Computed values

According to DFT (r2SCAN), a silver dopant on a niobium site (Ag_Nb) in B-Nb2O5 has a Bader charge of the Ag atom (defect charge +6) of 1.32 e, a Bader charge of the Ag atom (defect charge +5) of 1.30 e, a Bader charge of the Ag atom (defect charge +3) of 1.36 e, a Bader charge of the Ag atom (defect charge -3) of 1.17 e and a Bader charge of the Ag atom (defect charge -4) of 0.86 e.
At the r²SCAN+rVV10 level, a top Ag atom (originally bonded to 4 Cl) carrying 1 Me2amd (the surface has 1 Cl fewer; Me2amd = N,N'-dimethylacetamidinate) on AgCl(100) (1.81 nm² cell) (remark: the whole slab distorted, so it may not be the real surface) shows a Bader charge of the Ag atom of 0.55 e, a total Bader charge of the ligands of -0.32 e, an outward displacement of the Ag atom of -0.05 Å, a length of the Ag atom's shortest bond to the surface of 2.50 Å and a number of the Ag atom's remaining bonds to the surface of 2.
According to DFT (r2SCAN), a silver dopant on a titanium site (Ag_Ti) in TiZrPb2O6 (R3m) (remark: this charge state isn't settled) has a Bader charge of the Ag atom (defect charge -1) of 1.29 e.
At the DFT (r2SCAN) level, a silver dopant on an yttrium site (Ag_Y) in Al3YN4 (Cm) (ordered alloy) shows a Bader charge of the Ag atom (defect charge +2) of 0.26 e, a Bader charge of the Ag atom (defect charge 0) of 0.60 e, a Bader charge of the Ag atom (defect charge -1) of 0.47 e and a Bader charge of the Ag atom (defect charge -2) of 0.29 e.